Computed values

an O vacancy in a stack of amorphous HfO2 between W(110) electrodes, 4.1 Å from the electrode's outer plane at interface 1, in the amorphous HfO2, at a site bonded to 4 Hf, 8.8×10¹³ per cm² / LAK (remark: one site in one model; includes a wider rearrangement of the stack; only its sign was checked against measurements) / shift of the electron barrier (positive if the effective work function rises): -0.30 eV
O on N's site in a stack of monoclinic HfO2(001) between TaN(001) electrodes, in the electrode's outer plane at interface 1, at a site bonded to 5 Ta, 7.5×10¹³ per cm² / LAK (remark: one site in one model; only its sign was checked against measurements) / shift of the electron barrier (positive if the effective work function rises): -0.03 eV
Ti vacancy in a stack of amorphous SiO2 between TiN(001) electrodes with 1.7 more O per nm², in the electrode's outer plane at interface 1, at a site bonded to 5 N, 8.6×10¹³ per cm² / HSE06 (remark: one site in one model; only its sign was checked against measurements) / shift of the electron barrier (positive if the effective work function rises): 0.07 eV
Ti on Hf's site in a stack of monoclinic HfO2(001) between TiN(111) electrodes, 2.8 Å from the electrode's outer plane at interface 1, at a site bonded to 6 O, 6.3×10¹³ per cm² / LAK (remark: one site in one model; only its sign was checked against measurements) / shift of the electron barrier (positive if the effective work function rises): 0.14 eV
O site occupied by C in a stack of amorphous Al2O3 between two TiN(001) contacts, 2.1 Å from the electrode's outer plane at interface 1, at a site bonded to 3 Al + 1 Ti, 8.6×10¹³ per cm² / HSE06 (remark: one site in one model; includes a wider rearrangement of the stack; only its sign was checked against measurements) / shift of the electron barrier (positive if the effective work function rises): 0.33 eV
Cl on N's site in a stack of orthorhombic Hf0.5Zr0.5O2 between TiN(111) electrodes with 5.6 more O per nm², 0.9 Å inside the electrode from interface 1, at a site bonded to 6 Ti, 6.3×10¹³ per cm² / PBEsol (remark: one site in one model; the oxide holds a little charge at the Fermi level; only its sign was checked against measurements) / shift of the electron barrier (positive if the effective work function rises): 0.06 eV
interstitial O in a stack of amorphous Ta2O5 sandwiched between TiN(001) electrodes, 1.9 Å from the electrode's outer plane at interface 2, 8.6×10¹³ per cm² / PBEsol (remark: one site in one model; the oxide holds a little charge at the Fermi level; only its sign was checked against measurements) / shift of the electron barrier (positive if the effective work function rises): 0.04 eV
Si on Hf's site in a stack of monoclinic HfO2(001) between Ti3AlC(001) electrodes, 2.9 Å from the electrode's outer plane at interface 1, at a site bonded to 6 O, 7.5×10¹³ per cm² / LAK (remark: one site in one model; another form of the defect shifts it differently; only its sign was checked against measurements) / shift of the electron barrier (positive if the effective work function rises): 0.05 eV
F on O's site in a stack of amorphous HfO2 between Pt(111) electrodes, 2.7 Å from the electrode's outer plane at interface 1, at a site bonded to 2 Hf + 1 Pt, 9.9×10¹³ per cm² / LAK (remark: one site in one model; run without spin; only its sign was checked against measurements) / shift of the electron barrier (positive if the effective work function rises): -0.02 eV
interstitial hydrogen in a monoclinic HfO2(010) stack between Mo(110) electrodes, 3.2 Å inside the electrode from interface 1, 9.4×10¹³ per cm² / LAK (remark: one site in one model; only its sign was checked against measurements) / shift of the electron barrier (positive if the effective work function rises): -0.03 eV
carbon substituted for oxygen in a stack of orthorhombic Hf0.5Zr0.5O2 sandwiched between tungsten (001) electrodes, in the electrode's outer plane at interface 1, at a site bonded to 2 Hf + 1 W, 7.5×10¹³ per cm² / LAK (remark: one site in one model; the defect moves or rebonds away from this site; the oxide holds a little charge at the Fermi level; only its sign was checked against measurements) / shift of the electron barrier (positive if the effective work function rises): 0.00 eV
La on Mo's site in a stack of amorphous Al2O3 between Mo(110) electrodes, 0.8 Å from the electrode's outer plane at interface 1, at a site bonded to 3 Al + 10 Mo, 8.9×10¹³ per cm² / PBEsol (remark: one site in one model; includes a wider rearrangement of the stack; only its sign was checked against measurements) / shift of the electron barrier (positive if the effective work function rises): -0.39 eV
F_O in an amorphous-Al2O3 stack between TaN(001) electrodes carrying 4.8×10¹⁴ additional O per cm², 2.1 Å from the electrode's outer plane at interface 1, at a site bonded to 2 Al + 1 Ta, 8.0×10¹³ per cm² / r²SCAN (remark: one site in one model; only its sign was checked against measurements) / shift of the electron barrier (positive if the effective work function rises): -0.16 eV
Ta vacancy in a stack of monoclinic HfO2(001) between TaC(001) electrodes, in the electrode's outer plane at interface 1, at a site bonded to 5 C + 1 O, 7.5×10¹³ per cm² / PBEsol (remark: one site in one model; only its sign was checked against measurements) / shift of the electron barrier (positive if the effective work function rises): 0.13 eV
N at the position of one O atom in amorphous ZrO2 between Pt(111) electrodes, 1.0 Å from the electrode's outer plane at interface 1, at a site bonded to 1 Pt + 3 Zr, 9.9×10¹³ per cm² / HSE06 (remark: one site in one model; the defect moves or rebonds away from this site; includes a wider rearrangement of the stack; another form of the defect shifts it differently; run without spin; only its sign was checked against measurements) / shift of the electron barrier (positive if the effective work function rises): -0.14 eV
interstitial O in a stack of amorphous SiO2 between W(110) electrodes with 1.8 more O per nm², 3.6 Å inside the electrode from interface 1, 8.8×10¹³ per cm² / PBEsol (remark: one site in one model; only its sign was checked against measurements) / shift of the electron barrier (positive if the effective work function rises): 0.04 eV
N interstitial in a metal–insulator–metal stack of amorphous Al2O3 with Ru(0001) electrodes, 1.1 Å from the electrode's outer plane at interface 1, 10.5×10¹³ per cm² / PBEsol (remark: one site in one model; only its sign was checked against measurements) / shift of the electron barrier (positive if the effective work function rises): -0.03 eV
interstitial hydrogen in an m-ZrO2(010) stack contacted on both sides by TiN(001) electrodes, with an O excess of 5.5 nm⁻², 3.3 Å inside the electrode from interface 1, 9.2×10¹³ per cm² / r²SCAN (remark: one site in one model; only metastable here; only its sign was checked against measurements) / shift of the electron barrier (positive if the effective work function rises): 0.01 eV
Ru on Si's site in a stack of amorphous SiO2 between Ru(0001) electrodes with 1.1 more O per nm², 2.1 Å from the electrode's outer plane at interface 1, at a site bonded to 4 O, 10.5×10¹³ per cm² / PBEsol (remark: one site in one model; includes another atom's leaving its site; only its sign was checked against measurements) / shift of the electron barrier (positive if the effective work function rises): 0.65 eV
an O vacancy in a stack of amorphous SiO2 between Mo(110) electrodes with 1.8 more O per nm², 3.6 Å from the electrode's outer plane at interface 2, in the amorphous SiO2, at a site bonded to 2 Si, 8.9×10¹³ per cm² / r²SCAN (remark: one site in one model; includes a wider rearrangement of the stack; another form of the defect shifts it differently; only its sign was checked against measurements) / shift of the electron barrier (positive if the effective work function rises): 0.00 eV
V_O defect in a stack of a-Al2O3 sandwiched between W(110) electrodes, 1.4 Å from the electrode's outer plane at interface 1, at a site bonded to 1 Al + 3 W, 8.8×10¹³ per cm² / LAK (remark: one site in one model; another form of the defect shifts it differently; only its sign was checked against measurements) / shift of the electron barrier (positive if the effective work function rises): -0.36 eV
Ru vacancy in a stack of amorphous HfO2 between Ru(0001) electrodes, 4.2 Å inside the electrode from interface 1, at a site bonded to 12 Ru, 10.5×10¹³ per cm² / PBEsol (remark: one site in one model; only its sign was checked against measurements) / shift of the electron barrier (positive if the effective work function rises): -0.03 eV